Calculated properties

A C atom (in C4H12N2Zr; bonded to 3 H and N; one of 4 alike) of the adsorbed product of the step O-H* + O-Zr(NMe2)3* → (O)2Zr(NMe2)2* + HNMe2 (earlier: Zr(NMe2)4 binds at O-H and loses NMe2 as HNMe2) on hydroxylated monoclinic ZrO2(-111), with 4.5 bridging OH per nm² (coverage 0.75 per nm²) was studied in r²SCAN ΔSCF on r²SCAN+rVV10 geometries (remark: its lab check passed, but had no case like this; the product may have lower forms), where its core-level C 1s binding energy (from the vacuum level of the adsorbate-free surface, calibrated to one measured line) equals 290.09 eV.
Within PBE0-D3(BJ)//ωB97X-D3(BJ), the gas-phase dissociative electron attachment e⁻ + TeMe(NiPr2) → TeMe + NiPr2⁻ (remark: not checked against measurements) is found to have a thermochemical threshold energy at 0 K of 1.00 eV.
a single Co adatom on α-cristobalite SiO2(101) with 2.4 OSiMe3 and 2.4 OH per nm² (unreacted with the surface) was studied in rev-vdW-DF2 (remark: the same calculation in r2SCAN+rVV10 missed its lab check; may include a change of the surface itself; an atom lies within the surface), where its binding energy against the free atom (positive if bound) equals 0.58 eV.
interstitial H atom in the vicinity of the a-HfO2/a-Al2O3 interface (5.8 Å into the amorphous HfO2 from interface 1, bonded to 1 O at charge +1, bonded to 3 Hf at charge -1) was studied in r²SCAN (remark: one site in one model; its depth differs with its charge; the same calculation in HSE06 missed its lab check), where its transition level above valence band of amorphous HfO2 (+1/-1) equals 3.32 eV.
The etch step (*N)2(*NH)Si(OH) + H2O(g) + NH3(g) → (*N)(*NH)Si(OH)2 + *NH + NH3(g) (H2O breaking the Si-N back bond (to *N), with NH3 as the proton's relay) on (0001)-oriented β-Si3N4 covered by NH2 and NH species at respective areal densities of 6.0 and 6.0 per nm² (1.50 nm² cell) was studied in RPBE//r²SCAN+rVV10 (remark: not checked against measurements), where its co-adsorption energy of both molecules before reaction (negative if bound) equals -0.36 eV, its reaction energy (from the separated reactants to the separated products) equals 1.78 eV, its reaction energy (from the separated reactants to the separated products, at the best site found) equals 0.53 eV and its reaction energy (from the separated reactants to the adsorbed products, before desorption) equals 1.72 eV.
Within r²SCAN+rVV10, zb-GaN:Cr with Cr on 25% of cation sites (stress-free, one quasi-random Ga36Cr12N48 cell) (remark: not checked against measurements) is found to have a lattice constant a of 4.494 Å.
Within transition-state theory on rev-vdW-DF2//r²SCAN+rVV10, the reaction AlMe3 → AlMe2* + Me* (dissociative adsorption) on clean (001) facet of monoclinic WO3 (1.08 nm² cell) (remark: r2SCAN+rVV10 missed its lab check on barriers; charge probably enters the slab's conduction band, so it's sensitive to the k-mesh and method) is found to have a log10 of the rate constant of crossing the barrier in s⁻¹ (from the adsorbed state, 100 °C) of 1.5, a log10 of the rate constant of crossing the barrier in s⁻¹ (from the adsorbed state, 200 °C) of 3.5, a log10 of the rate constant of crossing the barrier in s⁻¹ (from the adsorbed state, 300 °C) of 4.9 and a log10 of the rate constant of crossing the barrier in s⁻¹ (from the adsorbed state, 400 °C) of 5.8.
Sb on S's site in free-standing monolayer GaS was studied in HSE06 (remark: a lower bound, as the guest's own compounds aren't counted; not checked against measurements), where its formation energy when neutral (Ga-rich, with Sb from solid Sb) equals 1.27 eV and its formation energy when neutral (S-rich, with Sb from solid Sb) equals 2.82 eV.